crystal; space group; case; theory; remark; result
monoclinic HfO2; P21/c; Ba on Hf's site next to interstitial Cu, charge +1, spin 1, about C1 symmetry, nucleus: O with 1 Cu at 1.90 Å, 2 Hf at 2.02 to 2.14 Å and 1 Ba at 2.44 Å, 1.9 Å from the atom with the most spin; HSE06; -; "¹⁷O isotropic hyperfine coupling constant -20.0 MHz; electron–nuclear dipolar coupling constant T for ¹⁷O (A∥ = A_iso + 2T) -7.57 MHz; ¹⁷O C_Q -4.39 MHz; η_Q 0.69; ∫(ρ↑ − ρ↓) dV over the atom's Voronoi cell 0.085 electrons; s-orbital spin population in the atom's PAW sphere 0.005 electrons"
monoclinic ZrO2; -; Cl–Ta defect pair (Cl_O–Ta_Zr), charge 0, spin 1, on the O site with 3 Zr at a mean 2.09 Å, about C1 symmetry, nucleus: O with 2 Zr at 2.05 to 2.08 Å and 1 Ta at 2.14 Å, 2.14 Å from the atom with the most spin; HSE06; -; "¹⁷O isotropic hyperfine coupling constant 2.63 MHz; electron–nuclear dipolar coupling constant T for ¹⁷O (A∥ = A_iso + 2T) 1.38 MHz; ¹⁷O C_Q -2.08 MHz; η_Q 0.53; ∫(ρ↑ − ρ↓) dV over the atom's Voronoi cell 0.067 electrons; s-orbital spin population in the atom's PAW sphere -0.001 electrons"
α-Al2O3; -; interstitial Ni (Ni_i), charge +1, spin 1/2, about Ci symmetry, nucleus: O with 4 Al at 1.88 to 2.05 Å and 1 Ni at 2.01 Å, 2.01 Å from the atom with the most spin, mean of 4 alike; DD-PBE0 on HSE06 geometries; -; "¹⁷O isotropic hyperfine coupling constant -29.0 MHz; electron–nuclear dipolar coupling constant T for ¹⁷O (A∥ = A_iso + 2T) -6.00 MHz; ¹⁷O C_Q 1.83 MHz; ∫(ρ↑ − ρ↓) dV over the atom's Voronoi cell 0.026 electrons"
HfZrO4; Pc; La–W defect pair (La_Zr–W_Hf), polar orthorhombic phase, Hf and Zr in alternate (001) planes, charge -3, spin 1, about C1 symmetry, nucleus: O with 2 Zr at 2.00 to 2.10 Å and 1 W at 2.07 Å, 2.07 Å from the atom with the most spin; r2SCAN on HSE06 geometries; in a test radical the isotropic part was over 25% off the all-electron value; "¹⁷O isotropic hyperfine coupling constant -7.24 MHz; electron–nuclear dipolar coupling constant T for ¹⁷O (A∥ = A_iso + 2T) 2.41 MHz"